Calculated properties

initially unmodified, bare monoclinic WO3(001) in which 2.8 O per square nanometre have each given way to 2 Cl, 1.08 nm² cell
functional: r²SCAN+rVV10
mean Bader charge before modification of surface W bonded to 1 Cl of the added atoms: 3.12 e
avg. Bader partial charge, surface W carrying 1 added Cl, after modification: 3.08 e
average backbond length to O before the modification for surface W bound to 1 of the added Cl (intact backbonds only): 1.929 Å
mean bond distance from surface W carrying 1 added Cl to its back-bonded O neighbours, intact bonds, after modification: 1.911 Å

gas-phase formation of Pt(SiCl3)Cl(CO)2 and SiCl4 from PtCl2(CO)2 and Si2Cl6 by silylation
functional: PW6B95-D3(BJ)//ωB97X-D3(BJ)
remark: not checked against measurements
ΔH‡ (298 K, singlet path, vs. separated reactants): 169.5 kJ mol⁻¹

SiH3N(C(CH3)(NCH(CH3)2))(CH(CH3)2) adsorbed on Co/Si-terminated CoSi2(110)
functional: rev-vdW-DF2
remark: a lower, chelated state may have been missed; some starts fell apart, so it may be short-lived
d(C_ads–Co_surf), shortest: 2.05 Å
d(N_ads–Si_surf), shortest: 1.78 Å
d(N_ads–Co_surf), shortest: 2.10 Å

monoclinic hafnium oxide, pair made of nitrogen incorporated on the oxygen sublattice and tantalum incorporated on the hafnium sublattice, on the O site with 3 Hf neighbours at a mean 2.08 Å, net spin 1 μB at charge +3 and 0 μB at charge +2, in a metastable form at charge +2
functional: HISS
remark: one charge is never the lowest (negative U); the pair isn't bound at some charges; such values missed their lab check
ΔE_rel at q = +3, initial geometry q = +2: 1.41 eV
SHR in charge state +3, from the geometry of charge state +2: 37
1D effective phonon energy ħΩ, charge +3, +3/+2 CCD: 33 meV
ΔE_rel at q = +2, initial geometry q = +3: 1.38 eV
SHR in charge state +2, from the geometry of charge state +3: 37
1D effective phonon energy ħΩ, charge +2, +3/+2 CCD: 33 meV

cubic boron nitride (F-43m, cubic), recoiling B atom, bonded to 4 N, 184-atom cell at 0 K, kicked along [1 1 0.17], 28° from pointing at a bonded neighbour, on a line that passes 0.3 Å from the B atom 2.5 Å ahead, one trajectory after a recoil of 51.4 eV
functional: r²SCAN molecular dynamics
instantaneous KE of the primary recoil (t = 2.23 fs): 41.39 eV
instantaneous KE of the primary recoil (t = 3 fs): 33.82 eV
instantaneous KE of the primary recoil (t = 4.7 fs): 26.92 eV
instantaneous KE of the primary recoil (t = 6.7 fs): 18.66 eV
instantaneous KE of the primary recoil (t = 10.33 fs): 11.34 eV
instantaneous KE of the primary recoil (t = 15.02 fs): 8.46 eV

hafnon (hafnium silicate), pair made of phosphorus incorporated on the silicon sublattice and phosphorus incorporated on the silicon sublattice, charge +1, spin 1/2, about C1 symmetry, nucleus: Si with 4 O at 1.62 to 1.63 Å, 5.51 Å from the atom with the most spin
functional: PBEsol on HSE06 geometries
remark: this charge is never the stable one
N↑ − N↓ in the atom's Voronoi cell: 0.001 electrons

zinc-blende gallium arsenide, pair made of boron incorporated on the gallium sublattice and a vacant gallium site, charge -1, spin 1, about Cs symmetry, nucleus: As with 4 Ga at 2.45 to 2.48 Å, 4.07 Å from the atom with the most spin, mean of 2 alike
functional: r²SCAN on HSE06 geometries
⁷⁵As NQCC: 11.9 MHz
N↑ − N↓ in the atom's Voronoi cell: 0.042 electrons

Si3H8* → SiH3SiHSiH3* + H* on tetragonal WSi2(112), Si-terminated, 4.8 CH3 nm⁻² precoverage, 1.24 nm² cell
functional: harmonic transition-state theory on RPBE//rev-vdW-DF2
remark: the barrier may be too high, as the path starts above the reactants' lowest state; the surface itself rearranges; the layer rearranges into a higher form than its reference, and a lower one may exist
log10 of the probability of reaction per impinging gas molecule at 300 °C, provided the layer does not block it: -25.9